Relaxed structures from a DFT study of a Si vacancy near the interface of SiO2 on relaxed Si0.25Ge0.75(001)

They can include metastable forms and reference structures, such as a clean host or a free molecule. Learned potentials proposed many of the starting structures, and made any amorphous part.

A periodic cell (Ge70H4O72Si65), relaxed in r2SCAN:
211
Lattice="11.2212 0 0 0 11.2212 0 0.0683 0.5976 30.4881" pbc="T T T"
O 10.558 5.578 0.127
O 11.117 0.325 0.366
Ge 6.644 1.172 0.526
Ge 1.653 7.431 0.508
O 5.354 9.297 0.477
O 3.554 11.119 0.459
Si 4.781 4.821 0.722
Si 6.67 6.379 0.74
Si 0.952 1.495 0.817
Si 10.062 10.379 0.833
Si 9.623 4.503 0.91
Si 5.869 8.369 1.732
Si 2.739 0.38 1.832
Ge 2.891 5.813 1.887
Ge 8.323 0.189 2.049
Ge 5.638 2.937 1.955
Ge 0.075 8.652 1.981
Ge 11.035 3.04 2.125
Ge 8.294 5.753 2.349
Ge 4.282 7.261 3.3
Ge 7.029 9.817 3.345
Ge 1.554 10.036 3.337
Ge 4.134 1.604 3.361
Ge 1.437 4.412 3.353
Ge 9.686 1.603 3.533
Ge 9.844 7.283 3.452
Ge 6.997 4.185 3.604
Ge 5.565 11.304 4.705
Ge 11.224 0.146 4.777
Si 2.778 3.001 4.804
Ge 5.551 5.733 4.808
Ge 0.013 5.786 4.805
Si 2.894 8.621 4.759
Si 8.458 8.625 4.87
Si 8.414 2.937 5.019
Ge 1.457 7.229 6.143
Ge 6.978 1.47 6.214
Ge 1.356 1.602 6.206
Si 4.153 4.366 6.191
Si 9.844 4.375 6.233
Ge 7.033 7.151 6.169
Si 4.204 9.972 6.167
Si 9.831 10.015 6.223
Ge 2.818 0.163 7.558
Ge 5.561 2.929 7.579
Ge 2.8 5.759 7.586
Ge 8.468 5.751 7.631
Ge 5.617 8.587 7.551
Ge 11.226 8.605 7.577
Ge 8.435 0.167 7.68
Ge 11.139 2.982 7.703
Ge 4.186 1.546 9.036
Ge 7.018 4.313 8.994
Ge 1.414 4.372 9.036
Ge 4.209 7.193 8.969
Ge 9.85 7.195 9.036
Ge 7.019 9.933 9.018
Ge 1.418 9.997 9
Ge 9.614 1.707 9.258
Si 2.835 2.989 10.399
Ge 5.626 5.75 10.431
Si 2.847 8.598 10.422
Si 8.432 8.581 10.4
Ge 5.633 11.361 10.437
Ge 11.226 5.754 10.457
Ge 11.209 11.415 10.469
Ge 7.264 1.679 11.44
Ge 9.703 4.186 11.545
Ge 1.469 1.619 11.826
Si 4.22 4.343 11.77
Ge 1.477 7.164 11.763
Ge 7.08 7.155 11.81
Si 4.239 9.945 11.758
Si 9.813 9.944 11.754
Ge 5.782 3.022 13.03
Si 8.483 5.675 13.079
Ge 11.194 8.527 13.097
Ge 8.476 11.423 13.094
Ge 11.226 3.054 13.181
Ge 2.844 5.71 13.208
Ge 5.606 8.564 13.186
Ge 2.928 11.38 13.151
Ge 1.402 9.953 14.414
Ge 4.42 1.608 14.508
Ge 9.825 7.043 14.508
Ge 7.108 9.949 14.526
Ge 9.857 1.609 14.582
Ge 7.062 4.469 14.594
Ge 4.165 7.177 14.63
Ge 1.462 4.339 14.715
Si 8.451 3.022 15.944
Si 8.529 8.536 15.88
Si 2.684 8.589 15.906
Ge 0.093 11.358 15.926
Si 2.944 2.874 15.989
Ge 5.79 11.37 15.97
Ge 11.251 5.815 16.115
Ge 5.616 5.899 16.097
Ge 3.796 10.374 16.995
Si 2.071 0.869 17.078
Si 10.324 9.517 17.079
Si 0.846 7.839 17.239
Si 7.243 1.561 17.312
Si 4.309 4.293 17.354
Si 7.086 7.397 17.395
Ge 9.917 4.2 17.465
H 10.934 3.157 17.954
O 8.447 0.911 18.26
O 7.778 6.295 18.363
O 6.503 8.547 18.434
Si 5.578 2.664 18.528
O 3.338 5.089 18.466
H 4 10.034 18.468
O 9.897 9.933 18.622
O 1.89 0.815 18.741
O 1.035 7.717 18.891
O 4.4 1.595 18.955
Si 8.902 5.501 19.207
Si 9.023 11.084 19.352
O 0.927 5.227 19.618
Si 2.957 1.588 19.686
Si 2.418 4.634 19.724
O 2.318 3.051 19.809
O 9.968 6.6 19.767
O 6.237 3.167 19.924
Si 6.666 9.16 19.929
Si 0.348 6.704 19.953
O 7.716 10.382 20.015
O 9.982 0.615 20.445
O 8.165 4.835 20.5
O 5.221 9.691 20.472
Si 6.723 4.271 20.978
O 5.599 5.436 21.023
O 7.159 8.01 20.982
O 3.005 5.125 21.137
O 3.196 1.002 21.158
O 3.978 7.515 21.265
O 0.691 7.147 21.465
Si 4.239 5.979 21.691
Si 4.432 8.999 21.718
Si 10.569 11.476 21.923
O 3.142 9.839 22.185
O 10.061 9.963 22.152
O 0.959 11.463 22.169
O 6.855 3.521 22.391
Si 2.569 11.354 22.355
Si 6.947 7.994 22.592
O 5.552 8.792 22.902
O 9.917 1.254 23.01
Si 0.524 6.906 23.05
O 6.898 6.481 23.15
O 4.235 5.818 23.302
O 11.038 5.492 23.38
O 8.163 8.672 23.363
Si 9.679 9.148 23.48
O 10.775 8.008 23.702
O 3.107 0.659 23.792
O 1.95 6.999 23.788
Si 6.576 3.067 23.91
O 5.197 2.248 24.068
O 7.726 2.018 24.338
Si 9.338 1.965 24.339
O 9.866 3.468 24.364
Si 3.224 6.3 24.476
Si 10.149 5.01 24.642
Si 7.184 5.937 24.654
O 6.581 4.433 24.804
O 8.786 5.86 24.826
O 9.68 10.075 24.768
Si 4.083 1.389 24.864
O 2.804 5.011 25.341
O 3.946 7.384 25.429
O 9.814 1.224 25.701
O 3.181 2.435 25.695
O 6.539 7.003 25.707
O 4.755 11.584 25.944
O 10.979 5.17 26.014
Si 10.227 10.913 25.993
O 0.62 10.786 26.116
Si 3.216 3.875 26.404
Si 5.197 7.596 26.433
O 5.219 9.163 26.869
O 4.654 4.185 27.071
Si 4.506 10.588 27.215
O 9.58 10.301 27.349
O 2.9 10.437 27.379
Si 1.42 11.036 27.507
O 2.182 3.855 27.623
Si 10.728 5.093 27.6
O 1.324 1.388 27.821
O 5.009 6.712 27.78
O 9.223 5.597 27.955
O 10.936 3.569 28.155
Si 5.234 5.163 28.213
O 6.797 4.761 28.343
O 0.575 6.104 28.296
Si 1.172 2.879 28.394
Si 10.29 9.763 28.698
O 0.63 10.238 28.678
O 5.029 11.166 28.661
O 10.33 8.165 28.883
Si 8.065 5.439 29.069
Si 0.166 7.092 29.519
O 4.511 4.973 29.651
O 7.524 6.837 29.745
H 7.398 2.335 29.776
O 9.479 10.402 29.936
O 1.55 2.852 29.96
O 8.661 4.487 30.26
Si 5.079 11.337 30.298
H 2.729 9.051 30.473

A periodic cell (Ge70H4O72Si65, charge +1, net moment 1 μB), relaxed in r2SCAN:
211
Lattice="11.2212 0 0 0 11.2212 0 0.0683 0.5976 30.4881" pbc="T T T"
O 10.568 5.574 0.131
O 11.124 0.32 0.367
Ge 6.653 1.167 0.519
Ge 1.659 7.426 0.492
O 5.36 9.297 0.476
O 3.563 11.119 0.457
Si 4.783 4.817 0.712
Si 6.673 6.374 0.73
Si 0.958 1.493 0.811
Si 10.068 10.374 0.823
Si 9.628 4.497 0.9
Si 5.873 8.364 1.723
Si 2.745 0.379 1.824
Ge 5.646 2.934 1.943
Ge 2.893 5.811 1.876
Ge 8.33 0.182 2.042
Ge 0.082 8.645 1.967
Ge 11.038 3.035 2.119
Ge 8.296 5.747 2.339
Ge 4.144 1.601 3.348
Ge 1.443 4.407 3.34
Ge 4.283 7.257 3.291
Ge 7.036 9.809 3.335
Ge 1.562 10.026 3.322
Ge 9.85 7.273 3.433
Ge 9.691 1.597 3.524
Ge 6.999 4.183 3.596
Ge 5.568 11.296 4.689
Ge 0.012 0.136 4.759
Si 2.792 3 4.786
Ge 5.552 5.732 4.798
Ge 0.019 5.781 4.79
Si 2.898 8.616 4.752
Si 8.464 8.608 4.854
Si 8.417 2.932 5.007
Ge 1.462 7.219 6.131
Ge 6.976 1.466 6.191
Ge 1.382 1.586 6.178
Si 4.158 4.365 6.181
Si 9.847 4.372 6.215
Ge 7.035 7.145 6.163
Si 4.213 9.967 6.157
Si 9.847 9.989 6.194
Ge 5.62 8.584 7.547
Ge 2.829 0.154 7.551
Ge 5.567 2.928 7.562
Ge 8.463 5.734 7.623
Ge 2.805 5.759 7.579
Ge 11.235 8.593 7.57
Ge 8.431 11.352 7.625
Ge 11.169 2.98 7.655
Ge 4.189 1.559 9.022
Ge 7.027 4.282 8.994
Ge 1.424 4.353 9.021
Ge 4.216 7.188 8.965
Ge 9.83 7.196 9.018
Ge 7.033 9.929 9.01
Ge 1.435 9.98 8.989
Ge 9.687 1.624 9.126
Si 2.842 2.991 10.404
Ge 5.634 5.739 10.415
Ge 11.236 5.763 10.407
Si 2.864 8.598 10.419
Si 8.434 8.582 10.405
Ge 5.658 11.39 10.405
Ge 11.22 11.402 10.448
Ge 7.221 1.69 11.573
Si 9.821 9.948 11.749
Ge 1.475 1.61 11.813
Ge 9.805 4.329 11.775
Si 4.216 4.359 11.772
Ge 1.476 7.165 11.77
Ge 7.06 7.167 11.803
Si 4.261 9.968 11.756
Ge 5.751 3.065 13.083
Ge 11.196 8.534 13.098
Ge 2.932 11.384 13.149
Ge 8.511 11.424 13.12
Ge 0.048 3.006 13.242
Ge 2.845 5.718 13.213
Si 8.422 5.736 13.157
Ge 5.604 8.577 13.187
Ge 1.408 9.957 14.419
Ge 4.41 1.603 14.528
Ge 9.84 7.067 14.537
Ge 7.105 9.958 14.531
Ge 9.857 1.606 14.632
Ge 4.162 7.19 14.637
Ge 1.479 4.357 14.743
Ge 7.042 4.482 14.654
Si 2.685 8.598 15.915
Si 8.53 8.555 15.893
Ge 0.104 11.353 15.945
Si 2.948 2.88 16.01
Si 8.452 3.037 15.978
Ge 5.795 11.378 15.98
Ge 11.25 5.818 16.139
Ge 5.599 5.922 16.127
Ge 3.805 10.378 17.005
Si 2.08 0.869 17.095
Si 10.326 9.521 17.101
Si 7.24 1.567 17.331
Si 0.851 7.846 17.255
Si 4.304 4.306 17.377
Si 7.083 7.413 17.409
Ge 9.921 4.208 17.5
H 10.942 3.16 17.966
O 8.449 0.912 18.261
O 7.785 6.3 18.354
O 6.508 8.562 18.442
Si 5.577 2.674 18.549
O 3.32 5.097 18.473
H 4.021 10.038 18.474
O 9.89 9.937 18.635
O 1.897 0.808 18.751
O 1.046 7.723 18.899
O 4.395 1.613 18.971
Si 8.901 5.525 19.228
Si 9.019 11.092 19.367
O 0.915 5.237 19.626
Si 2.95 1.597 19.703
Si 2.403 4.637 19.736
O 2.294 3.054 19.795
O 9.969 6.63 19.765
O 6.258 3.187 19.924
Si 6.66 9.172 19.943
Si 0.35 6.718 19.968
O 7.706 10.399 20.022
O 9.982 0.623 20.45
O 8.163 4.865 20.517
O 5.21 9.694 20.473
Si 6.723 4.288 20.995
O 5.592 5.443 21.028
O 7.156 8.02 20.988
O 3.003 5.116 21.144
O 3.187 1.019 21.174
O 3.961 7.517 21.254
O 0.695 7.157 21.476
Si 4.229 5.986 21.697
Si 4.416 8.998 21.717
Si 10.563 11.476 21.932
O 10.059 9.959 22.145
O 3.127 9.843 22.175
O 0.952 11.471 22.177
O 6.853 3.525 22.398
Si 2.561 11.357 22.366
Si 6.938 8.002 22.6
O 5.533 8.787 22.9
O 9.899 1.248 23.014
Si 0.519 6.91 23.061
O 6.903 6.487 23.152
O 4.226 5.835 23.306
O 11.046 5.487 23.38
O 8.142 8.703 23.369
Si 9.668 9.153 23.479
O 10.746 7.997 23.698
O 3.107 0.65 23.801
O 1.942 7.017 23.804
Si 6.571 3.071 23.919
O 5.189 2.256 24.069
Si 9.33 1.965 24.345
O 7.718 2.02 24.35
O 9.86 3.467 24.353
Si 3.218 6.312 24.485
Si 10.149 5.006 24.638
Si 7.187 5.941 24.658
O 6.577 4.44 24.808
O 8.79 5.86 24.825
O 9.695 10.085 24.762
Si 4.08 1.392 24.868
O 2.799 5.018 25.343
O 3.946 7.39 25.438
O 9.813 1.229 25.706
O 3.172 2.438 25.693
O 6.543 7.008 25.708
O 4.756 11.591 25.949
O 10.981 5.156 26.011
Si 10.232 10.919 25.992
O 0.625 10.794 26.12
Si 3.212 3.879 26.4
Si 5.202 7.601 26.437
O 5.226 9.166 26.873
O 4.652 4.186 27.065
Si 4.51 10.59 27.213
O 9.583 10.297 27.344
O 2.905 10.434 27.387
Si 1.425 11.034 27.511
O 2.183 3.857 27.624
Si 10.73 5.085 27.594
O 1.333 1.384 27.837
O 5.016 6.714 27.783
O 9.226 5.592 27.951
O 10.937 3.565 28.16
Si 5.234 5.162 28.206
O 6.796 4.754 28.343
O 0.575 6.099 28.291
Si 1.176 2.879 28.395
Si 10.292 9.759 28.691
O 0.632 10.231 28.679
O 5.036 11.169 28.66
O 10.327 8.161 28.886
Si 8.066 5.434 29.061
Si 0.165 7.086 29.51
O 4.511 4.969 29.646
O 7.528 6.832 29.741
H 7.42 2.333 29.779
O 9.48 10.399 29.931
O 1.555 2.859 29.963
O 8.664 4.483 30.255
Si 5.085 11.336 30.291
H 2.74 9.049 30.475

A periodic cell (Ge70H4O72Si65, charge -1, net moment 1 μB), relaxed in r2SCAN:
211
Lattice="11.2212 0 0 0 11.2212 0 0.0683 0.5976 30.4881" pbc="T T T"
O 10.554 5.557 0.098
O 11.123 0.317 0.339
O 3.56 11.114 0.436
Ge 6.662 1.167 0.515
Ge 1.663 7.417 0.492
O 5.362 9.286 0.452
Si 4.79 4.81 0.713
Si 6.675 6.37 0.725
Si 0.959 1.48 0.812
Si 10.074 10.37 0.825
Si 9.624 4.482 0.893
Si 5.872 8.36 1.716
Si 2.747 0.365 1.819
Ge 5.651 2.929 1.941
Ge 2.901 5.805 1.873
Ge 8.335 0.175 2.04
Ge 0.087 8.642 1.964
Ge 11.04 3.029 2.109
Ge 8.299 5.736 2.326
Ge 4.147 1.592 3.333
Ge 1.443 4.403 3.33
Ge 4.288 7.258 3.289
Ge 7.032 9.802 3.323
Ge 1.571 10.019 3.322
Ge 9.851 7.264 3.42
Ge 9.699 1.59 3.526
Ge 6.998 4.184 3.602
Ge 5.566 11.288 4.68
Ge 0.026 0.126 4.762
Si 2.8 2.997 4.764
Ge 5.551 5.741 4.807
Ge 0.028 5.787 4.777
Si 2.902 8.613 4.759
Si 8.462 8.594 4.834
Si 8.423 2.929 5.004
Ge 1.465 7.216 6.145
Ge 6.965 1.456 6.176
Ge 1.414 1.584 6.162
Si 4.147 4.357 6.174
Si 9.861 4.387 6.194
Ge 7.047 7.152 6.17
Si 4.218 9.963 6.168
Si 9.846 9.962 6.177
Ge 5.58 2.953 7.542
Ge 2.844 0.158 7.572
Ge 11.199 2.976 7.603
Ge 8.447 5.722 7.606
Ge 2.801 5.75 7.596
Ge 5.63 8.593 7.569
Ge 11.225 8.579 7.588
Ge 8.449 11.343 7.585
Ge 4.223 1.572 9.031
Ge 9.608 1.736 9.026
Ge 7.192 4.11 8.996
Ge 1.394 4.353 9.04
Ge 4.245 7.158 8.986
Ge 9.824 7.156 9.035
Ge 1.411 10 9.005
Ge 7.043 9.964 9.026
Ge 11.143 0.256 10.42
Si 2.839 2.989 10.402
Ge 5.711 5.657 10.383
Si 2.851 8.583 10.425
Si 8.43 8.576 10.403
Ge 5.727 0.244 10.461
Ge 11.111 5.64 10.479
Ge 7.316 1.824 11.694
Ge 9.528 4.058 11.704
Ge 1.414 7.115 11.732
Si 4.274 9.988 11.732
Si 9.798 9.972 11.743
Ge 1.437 1.636 11.817
Si 4.225 4.356 11.768
Ge 7.074 7.133 11.805
Ge 5.714 3.072 13.142
Ge 11.183 8.538 13.078
Ge 2.911 11.385 13.131
Ge 11.223 3.061 13.23
Ge 2.827 5.718 13.197
Si 8.454 5.702 13.155
Ge 5.601 8.57 13.17
Ge 8.497 11.416 13.165
Ge 1.397 9.954 14.406
Ge 4.373 1.609 14.547
Ge 9.816 7.071 14.529
Ge 7.102 9.937 14.549
Ge 9.882 1.601 14.644
Ge 4.146 7.191 14.62
Ge 1.466 4.334 14.737
Ge 7.025 4.51 14.672
Si 8.521 8.539 15.916
Si 2.671 8.595 15.907
Si 2.922 2.874 16.038
Si 8.438 3.029 15.969
Ge 0.103 11.34 15.959
Ge 5.774 11.367 15.979
Ge 11.25 5.824 16.121
Ge 5.573 5.936 16.141
Ge 3.79 10.368 17.015
Si 2.068 0.858 17.115
Si 10.323 9.508 17.108
Si 0.843 7.833 17.25
Si 7.228 1.557 17.32
Si 4.29 4.304 17.383
Si 7.066 7.409 17.419
Ge 9.904 4.218 17.477
H 10.919 3.182 17.989
O 8.428 0.904 18.278
O 7.744 6.306 18.403
Si 5.576 2.677 18.536
O 3.312 5.069 18.514
O 6.499 8.571 18.46
H 3.992 10.016 18.486
O 9.896 9.933 18.654
O 1.888 0.804 18.782
O 1.05 7.707 18.905
O 4.39 1.627 18.994
Si 8.893 5.52 19.219
Si 9.017 11.087 19.366
Si 2.948 1.591 19.719
O 0.902 5.223 19.67
Si 2.391 4.621 19.768
O 9.959 6.626 19.775
O 2.28 3.039 19.875
O 6.268 3.173 19.922
Si 0.34 6.714 19.965
Si 6.664 9.174 19.952
O 7.719 10.392 20.055
O 9.982 0.622 20.457
O 8.173 4.857 20.529
O 5.221 9.703 20.506
Si 6.732 4.275 20.985
O 5.592 5.425 21.038
O 7.153 8.015 21
O 3.204 0.99 21.185
O 2.992 5.122 21.175
O 3.98 7.511 21.271
O 0.679 7.17 21.478
Si 4.235 5.975 21.703
Si 4.428 8.992 21.736
Si 10.567 11.47 21.928
O 3.132 9.823 22.208
O 10.058 9.956 22.155
O 0.956 11.453 22.184
O 6.861 3.515 22.396
Si 2.566 11.341 22.372
Si 6.942 7.99 22.607
O 5.543 8.778 22.926
O 9.915 1.244 23.019
Si 0.517 6.914 23.058
O 6.905 6.474 23.156
O 4.239 5.83 23.318
O 11.034 5.496 23.379
O 8.155 8.674 23.38
Si 9.673 9.15 23.488
O 10.766 8.009 23.722
O 3.102 0.645 23.81
O 1.944 7.004 23.797
Si 6.577 3.06 23.911
O 5.194 2.245 24.063
O 7.722 2.007 24.347
Si 9.334 1.961 24.342
O 9.852 3.468 24.346
Si 3.218 6.304 24.484
Si 10.146 5.006 24.639
Si 7.184 5.929 24.661
O 6.584 4.425 24.809
O 8.786 5.858 24.837
O 9.676 10.09 24.766
Si 4.085 1.386 24.866
O 2.793 5.01 25.34
O 3.936 7.386 25.443
O 9.82 1.233 25.707
O 3.183 2.436 25.691
O 6.533 6.996 25.707
O 4.768 11.588 25.944
O 10.985 5.146 26.006
Si 10.232 10.919 25.994
O 0.625 10.787 26.107
Si 3.215 3.877 26.401
Si 5.195 7.595 26.439
O 5.226 9.163 26.864
O 4.656 4.193 27.054
Si 4.516 10.589 27.213
O 9.587 10.3 27.344
O 2.908 10.435 27.363
Si 1.427 11.031 27.499
O 2.187 3.85 27.622
Si 10.733 5.081 27.594
O 1.332 1.384 27.81
O 5.009 6.712 27.784
O 9.226 5.585 27.935
O 10.942 3.559 28.152
Si 5.238 5.159 28.208
O 6.802 4.757 28.317
O 0.581 6.097 28.277
Si 1.179 2.872 28.395
Si 10.299 9.753 28.692
O 0.638 10.23 28.665
O 5.039 11.17 28.65
O 10.339 8.154 28.862
Si 8.069 5.43 29.054
Si 0.173 7.08 29.508
O 4.517 4.955 29.639
O 7.528 6.828 29.724
H 7.409 2.311 29.751
O 9.486 10.39 29.927
O 1.563 2.841 29.955
O 8.663 4.469 30.235
Si 5.091 11.335 30.293
H 2.73 9.033 30.433

A periodic cell (Ge70H4O72Si65, charge +2), relaxed in r2SCAN:
211
Lattice="11.2212 0 0 0 11.2212 0 0.0683 0.5976 30.4881" pbc="T T T"
O 10.568 5.586 0.134
O 11.122 0.315 0.373
Ge 6.655 1.164 0.513
Ge 1.659 7.427 0.477
O 5.36 9.298 0.477
O 3.565 11.119 0.457
Si 4.782 4.816 0.705
Si 6.673 6.372 0.722
Si 0.956 1.49 0.801
Si 10.065 10.368 0.821
Si 9.63 4.5 0.891
Si 5.874 8.362 1.717
Si 2.745 0.38 1.818
Ge 5.65 2.933 1.935
Ge 2.892 5.813 1.865
Ge 8.329 0.18 2.039
Ge 0.086 8.64 1.96
Ge 11.039 3.035 2.111
Ge 8.295 5.745 2.333
Ge 4.147 1.603 3.34
Ge 1.445 4.406 3.329
Ge 4.28 7.257 3.282
Ge 7.037 9.806 3.33
Ge 1.563 10.024 3.313
Ge 9.851 7.27 3.423
Ge 9.691 1.599 3.515
Ge 6.998 4.183 3.59
Ge 0.015 0.136 4.748
Si 2.9 8.617 4.746
Ge 5.568 11.293 4.679
Si 2.796 3.001 4.776
Ge 5.55 5.735 4.79
Ge 0.02 5.779 4.779
Si 8.466 8.603 4.847
Si 8.418 2.931 5
Ge 1.461 7.218 6.121
Ge 6.974 1.465 6.179
Ge 1.389 1.582 6.165
Si 4.156 4.369 6.172
Si 9.846 4.373 6.205
Ge 7.034 7.144 6.157
Si 4.215 9.968 6.15
Si 9.854 9.984 6.18
Ge 2.832 0.152 7.546
Ge 5.566 2.931 7.547
Ge 5.62 8.585 7.541
Ge 11.171 2.978 7.637
Ge 8.457 5.724 7.617
Ge 2.805 5.763 7.572
Ge 0.018 8.592 7.562
Ge 8.431 11.343 7.602
Ge 4.19 1.569 9.011
Ge 1.431 4.34 9.01
Ge 7.027 4.266 8.992
Ge 4.217 7.188 8.957
Ge 9.813 7.204 9.004
Ge 7.04 9.933 9.002
Ge 1.438 9.978 8.982
Ge 9.698 1.604 9.091
Si 2.849 2.996 10.407
Ge 5.632 5.732 10.399
Ge 0.034 5.789 10.37
Si 2.878 8.609 10.406
Si 8.436 8.589 10.407
Ge 5.678 11.415 10.385
Ge 11.218 11.4 10.434
Ge 7.217 1.707 11.624
Si 9.825 9.953 11.749
Ge 1.483 1.601 11.796
Si 4.218 4.367 11.775
Ge 1.492 7.18 11.781
Ge 7.041 7.18 11.785
Si 4.278 9.987 11.75
Ge 9.971 4.517 12.009
Ge 5.741 3.082 13.104
Ge 11.203 8.545 13.1
Ge 2.937 11.387 13.148
Ge 8.524 11.426 13.129
Ge 2.852 5.724 13.218
Si 8.351 5.772 13.206
Ge 5.6 8.586 13.185
Ge 0.088 2.956 13.296
Ge 1.417 9.964 14.425
Ge 4.414 1.594 14.539
Ge 9.868 7.069 14.547
Ge 7.102 9.96 14.533
Ge 4.162 7.202 14.644
Ge 9.846 1.597 14.67
Ge 7.019 4.476 14.7
Ge 1.505 4.375 14.773
Si 2.688 8.605 15.923
Si 8.53 8.552 15.891
Si 2.96 2.874 16.026
Si 8.454 3.043 16.006
Ge 0.112 11.348 15.958
Ge 5.8 11.375 15.99
Ge 11.251 5.809 16.163
Ge 5.583 5.934 16.15
Ge 3.811 10.379 17.017
Si 2.085 0.866 17.11
Si 10.331 9.514 17.107
Si 7.238 1.564 17.346
Si 0.858 7.846 17.263
Si 4.297 4.314 17.399
Si 7.083 7.415 17.416
Ge 9.925 4.204 17.531
H 10.95 3.151 17.974
O 8.452 0.906 18.261
O 7.789 6.291 18.34
O 6.522 8.57 18.442
O 3.299 5.092 18.482
H 4.039 10.037 18.484
Si 5.578 2.676 18.565
O 9.878 9.929 18.631
O 1.897 0.81 18.759
O 1.053 7.721 18.901
O 4.385 1.627 18.977
Si 8.899 5.537 19.245
Si 9.02 11.089 19.377
O 0.9 5.243 19.639
Si 2.943 1.601 19.722
O 2.278 3.054 19.808
Si 2.387 4.638 19.755
O 9.966 6.651 19.757
O 6.283 3.185 19.922
Si 0.346 6.73 19.981
Si 6.665 9.17 19.954
O 7.706 10.402 20.028
O 9.993 0.62 20.445
O 8.161 4.881 20.529
O 5.211 9.687 20.472
Si 6.724 4.29 21.007
O 5.579 5.43 21.019
O 7.163 8.011 20.986
O 3.192 1.014 21.182
O 2.992 5.122 21.155
O 3.968 7.513 21.263
O 0.686 7.182 21.48
Si 4.228 5.981 21.707
Si 4.424 8.994 21.726
Si 10.567 11.478 21.936
O 3.136 9.839 22.183
O 10.04 9.97 22.151
O 0.956 11.456 22.171
O 6.852 3.522 22.403
Si 2.563 11.35 22.375
Si 6.946 7.986 22.602
O 5.55 8.786 22.9
O 9.916 1.266 23.008
O 6.894 6.469 23.146
Si 0.524 6.933 23.071
O 4.234 5.822 23.313
O 11.031 5.519 23.377
O 8.164 8.658 23.371
Si 9.671 9.162 23.491
O 10.787 8.042 23.722
O 3.104 0.649 23.806
O 1.957 7.012 23.791
Si 6.576 3.063 23.926
O 5.192 2.251 24.072
O 7.726 2.012 24.345
Si 9.338 1.976 24.34
O 9.85 3.485 24.337
Si 3.222 6.306 24.488
Si 10.143 5.02 24.634
Si 7.184 5.936 24.659
O 6.587 4.432 24.815
O 8.786 5.875 24.83
O 9.657 10.106 24.766
Si 4.082 1.39 24.871
O 2.794 5.015 25.344
O 3.944 7.388 25.44
O 9.834 1.249 25.702
O 3.173 2.435 25.694
O 6.538 7.005 25.705
O 4.757 11.588 25.949
O 10.981 5.158 26.005
Si 10.225 10.931 25.991
O 0.617 10.78 26.115
Si 3.21 3.876 26.399
Si 5.2 7.599 26.438
O 5.224 9.163 26.875
O 4.651 4.184 27.063
Si 4.507 10.586 27.21
O 9.575 10.318 27.347
O 2.902 10.433 27.385
Si 1.421 11.029 27.503
O 2.181 3.855 27.624
Si 10.729 5.083 27.587
O 1.324 1.38 27.825
O 5.017 6.712 27.786
O 9.226 5.593 27.947
O 10.934 3.564 28.156
Si 5.233 5.16 28.202
O 6.793 4.749 28.346
O 0.574 6.096 28.29
Si 1.171 2.874 28.384
Si 10.287 9.763 28.684
O 0.628 10.232 28.679
O 5.034 11.167 28.658
O 10.323 8.164 28.877
Si 8.066 5.432 29.053
Si 0.158 7.089 29.499
O 4.509 4.965 29.645
O 7.53 6.831 29.739
H 7.433 2.335 29.784
O 9.477 10.392 29.934
O 1.55 2.85 29.955
O 8.666 4.485 30.252
Si 5.084 11.334 30.284
H 2.744 9.053 30.476
